Computed values

According to r²SCAN+D3(BJ), C8H24Cl2AgN4O8 (P-1) has a volume of 9 Å³ per atom.

At the SevenNet-0 (machine-learned potential) level, TaNbPt14 (P-1) shows a volume of 16 Å³ per atom.

According to MACE-MPA-0+D3(BJ) (machine-learned potential), C4F6 (R-3m) (at 4.5 GPa) has a volume of 11 Å³ per atom.

According to r2SCAN, Zr4TiTaN6 (Amm2) has a volume of 11 Å³ per atom.